First-principles data

Mg₂Zn₂STe₃ [No. 25] was studied in LDA, where its formation energy from the elements equals -0.66 eV atom⁻¹.
Tellurium replacing sulfur (next to 3 Mo) in MoVS₄ [No. 187] (1 out of 16) was studied in HSE06, where its net μ_spin per cell equals 4.012 μ_B and its maximum local spin moment equals 1.007 μ_B.
NbW₂Mo₂ [No. 69] was studied in PBEsol, where its atomic volume equals 15.9 Å^3/atom.
Within PBE+D3(BJ), MgCdCl2Br2 [Cm] is found to have a mean interlayer distance of 6.102 Å.
The (110) surface of IrCoCdSi [P4mm] (4.0 Å film) was studied in r2SCAN, where its density of states N(E) averaged over approximately EF ± 0.2 eV equals 0.530 states/eV per atom, its spin polarization near the Fermi level equals -18.72 % and its maximum local spin moment equals 1.648 μ_B.
Hafnium replacing titanium in a sheet of TiSe₂ (8.33% Hf doping) was studied in PBE (remark: doubtful), where its density of states N(E) averaged over approximately EF ± 0.4 eV equals 0.256 states/eV per atom.
Si₃CGe₂(100) [No. 44] (7.3 Å slab) was studied in PBE, where its specific surface energy equals 0.98 J/m2.
Within PBE, Hg₃Zn₂SeTe₄(010) [No. 8] (4.5 Å slab) is found to have an ionization potential (IP) of 5.26 eV.
rock-salt NaF(001) (6.9 Å slab) was studied in LDA (remark: doubtful: it includes the strain energy of another functional's geometry), where its specific surface energy equals 0.41 J/m2.
A neutral Ti interstitial in TiSb2 [I4/mcm] (24-atom cell) was studied in r2SCAN, where its density of states N(E) averaged over approximately EF ± 0.4 eV equals 0.526 states/eV per atom.
Within r2SCAN+SOC, a (101) film of MoCo (about 8 Å thick ({111} on the underlying cubic axes)) is found to have a density of states N(E) averaged over approximately EF ± 0.2 eV of 1.156 states/eV per atom.
A 2D form of WSSe was studied in revPBE (remark: doubtful), where its electron affinity equals 3.70 eV.
Zr₄CoAu [No. 97] was studied in MACE-MPA-0 (machine-learned potential), where its formation energy from the elements equals -0.28 eV atom⁻¹.
Within PBE, arsenic replacing silicon (next to 6 Li, 1 Si and 3 Zn) in Li₂ZnSi₃ [No. 8] (1 out of 12) is found to have a ΔE_sub of -0.49 eV.
Neutral copper in an interstitial position in Hf₃S₄Se₂ [No. 164] (periodic cell with 36 atoms) was studied in PBE+D3(BJ), where its largest atomic shift in the host crystal equals 0.110 Å.
The (11-20) surface of Al2NP [P3m1] (8.7 Å film) was studied in PBE, where its ionization potential (IP) equals 5.07 eV.
Zinc replacing aluminum (site 2 of 2) in Ga₂AlN₂P [No. 8] (25% Zn doping) was studied in PBE, where its a-axis length equals 12.93 Å, its b equals 3.309 Å, its unit-cell parameter c equals 8.284 Å, its average distance from the dopant site to its 3 nearest neighbors equals 2.160 Å and its lattice volume change on a per-atom basis equals 0.214 %.
PtIrSi₂(100) [No. 31] (5.3 Å slab) was studied in PBEsol, where its mean nearest-neighbour (NN) spacing equals 2.348 Å, its slab thickness d between the centres of the outermost atoms equals 3.398 Å and its minimum atomic pair distance r_min equals 2.318 Å.
Within PBEsol, oxygen replacing nitrogen (site 1 of 3) in ordered W₀.₈Mo₀.₂N [No. 187] (1 out of 20) is found to have a density of states N(E) averaged over approximately EF ± 0.4 eV of 0.519 states/eV per atom.
The (11-20) surface of GaSbP6 [R3m] (14.5 Å film) was studied in PBEsol, where its mean nearest-neighbour (NN) spacing equals 2.298 Å, its slab thickness d between the centres of the outermost atoms equals 14.02 Å and its minimum atomic pair distance r_min equals 2.184 Å.
Within PBEsol, gallium replacing scandium (site 2 of 3) in Y₃Sc₃InN₇ [No. 160] (1 out of 9) is found to have an a-axis length of 3.307 Å, a unit-cell parameter c of 55.91 Å, an average distance from the dopant site to its 6 nearest neighbors of 2.290 Å and a lattice volume change on a per-atom basis of -0.466 %.
Within PBE, ordered TiGa₀.₅Al₀.₅(110) [No. 47] (11.6 Å slab) is found to have a specific surface energy of 1.63 J/m2.
A sheet of ZrSnS4 [P2/m] (2 layers) was studied in r2SCAN+rVV10, where its computed energy gap equals 0.56 eV.
Within PBE, epsilon-TaN(10-11) [No. 189] (9.7 Å slab) is found to have a work function of 4.11 eV. In the lab, TaN (phase not stated) shows a work function of 4.3 eV (film, approximate, gate metal).